First-principles data

We ran DFT (r2SCAN) on AgIn(SO4)2 (space group #148) and found that its average QTAIM charge of Ag is 0.81 e, its average QTAIM charge of In is 2.16 e, its average QTAIM charge of S is 4.08 e and its average QTAIM charge of O is -1.39 e.

We ran DFT (r2SCAN) on intermetallic AuZn2 (space group #63) and found that its average QTAIM charge of Au is -0.78 e and its average QTAIM charge of Zn is 0.39 e.

When intermetallic BaAu5Ga3 (space group #63) is calculated with DFT (r2SCAN), the average QTAIM charge of Ba is 1.38 e, the average QTAIM charge of Au is -0.62 e and the average QTAIM charge of Ga is 0.57 e.

When K2CeUN4 (space group P2/m) is calculated with DFT (r2SCAN), the average QTAIM charge of K is 0.77 e, the average QTAIM charge of Ce is 2.02 e, the average QTAIM charge of U is 2.47 e and the average QTAIM charge of N is -1.51 e.

When Ba2ScGeO6 (space group #225) is calculated with DFT (r2SCAN), the average QTAIM charge of Ba is 1.57 e, the average QTAIM charge of Sc is 2.08 e, the average QTAIM charge of Ge is 2.52 e and the average QTAIM charge of O is -1.29 e.

When intermetallic Zr2Co3CuAl2 (space group #156) is calculated with DFT (r2SCAN), the average QTAIM charge of Zr is 1.53 e, the average QTAIM charge of Co is -1.46 e, the average QTAIM charge of Cu is -1.31 e and the average QTAIM charge of Al is 1.32 e.

When C13H15ClINO2 (space group P-1) is calculated with r2SCAN+rVV10, the average QTAIM charge of C is 0.04 e, the average QTAIM charge of H is 0.26 e, the average QTAIM charge of O is -1.26 e, the average QTAIM charge of N is -1.39 e, the average QTAIM charge of I is 0.14 e and the average QTAIM charge of Cl is -0.76 e.

When ScTi2In (space group Ama2) is calculated with DFT (r2SCAN), the average QTAIM charge of Sc is 1.23 e, the average QTAIM charge of Ti is 0.35 e and the average QTAIM charge of In is -1.93 e.

When yttrium cobalt silicide (Y12Co6Si) (space group #204) is calculated with DFT (r2SCAN), the average QTAIM charge of Y is 1.25 e, the average QTAIM charge of Co is -1.85 e and the average QTAIM charge of Si is -2.41 e.

When intermetallic Sr3Au8In3 (space group #12) is calculated with DFT (r2SCAN), the average QTAIM charge of Sr is 1.47 e, the average QTAIM charge of Au is -0.76 e and the average QTAIM charge of In is 0.55 e.

When SeI2Cl6 (space group #15) is calculated with r2SCAN+rVV10, the average QTAIM charge of Se is 1.29 e, the average QTAIM charge of I is 0.40 e and the average QTAIM charge of Cl is -0.35 e.

We ran DFT (r2SCAN) on intermetallic Hf2Pt2Sn (space group #127) and found that its average QTAIM charge of Hf is 1.84 e, its average QTAIM charge of Pt is -1.78 e and its average QTAIM charge of Sn is -0.11 e.

When intermetallic Y3Ni3Zn (space group #63) is calculated with DFT (r2SCAN), the average QTAIM charge of Y is 1.48 e, the average QTAIM charge of Ni is -1.30 e and the average QTAIM charge of Zn is -0.53 e.

When barium lanthanum germanide (BaLaGe) (space group #63) is calculated with DFT (r2SCAN), the average QTAIM charge of Ba is 1.06 e, the average QTAIM charge of La is 0.93 e and the average QTAIM charge of Ge is -1.99 e.

When americium ruthenium oxide (Am5Ru2O12) (space group #12) is calculated with DFT (r2SCAN), the average QTAIM charge of Am is 2.17 e, the average QTAIM charge of Ru is 1.76 e and the average QTAIM charge of O is -1.20 e.

We ran DFT (r2SCAN) on intermetallic HfPdAl2 (space group #63) and found that its average QTAIM charge of Hf is 1.42 e, its average QTAIM charge of Pd is -3.18 e and its average QTAIM charge of Al is 0.88 e.

We ran DFT (r2SCAN) on intermetallic Ag4Zn (space group #139) and found that its average QTAIM charge of Ag is -0.07 e and its average QTAIM charge of Zn is 0.28 e.

When intermetallic HfPtCuZn (space group #216) is calculated with DFT (r2SCAN), the average QTAIM charge of Hf is 1.77 e, the average QTAIM charge of Pt is -1.66 e, the average QTAIM charge of Cu is -0.37 e and the average QTAIM charge of Zn is 0.25 e.

We ran DFT (r2SCAN) on barium magnesium platinum oxide (Ba3MgPtO6) (space group #167) and found that its average QTAIM charge of Ba is 1.54 e, its average QTAIM charge of Mg is 1.74 e, its average QTAIM charge of Pt is 1.42 e and its average QTAIM charge of O is -1.30 e.

When Sm3Sb5O12 (space group #217) is calculated with DFT (r2SCAN), the average QTAIM charge of Sm is 2.25 e, the average QTAIM charge of Sb is 1.90 e and the average QTAIM charge of O is -1.35 e.

When CsFePO4·6H2O (space group #1) is calculated with r2SCAN+U, the average QTAIM charge of Cs is 0.91 e, the average QTAIM charge of Fe is 1.56 e, the average QTAIM charge of H is 0.65 e, the average QTAIM charge of P is 3.86 e and the average QTAIM charge of O is -1.41 e.

We ran r2SCAN+rVV10 on Tl4ICl3 (space group Cmmm) and found that its average QTAIM charge of Tl is 0.69 e, its average QTAIM charge of I is -0.56 e and its average QTAIM charge of Cl is -0.73 e.

When intermetallic Zr6Ir5Pd (space group #10) is calculated with DFT (r2SCAN), the average QTAIM charge of Zr is 1.67 e, the average QTAIM charge of Ir is -1.78 e and the average QTAIM charge of Pd is -1.13 e.

When intermetallic LaY3Ga4 (space group #123) is calculated with DFT (r2SCAN), the average QTAIM charge of La is 1.13 e, the average QTAIM charge of Y is 1.46 e and the average QTAIM charge of Ga is -1.38 e.